Formula, Symmetry, System, Method, Energy of formation [eV]
LaBi2O4Cl, P4/mmm, "neutral Cl interstitial, 32-atom cell, from the pure elements", DFT-r2SCAN, 2.70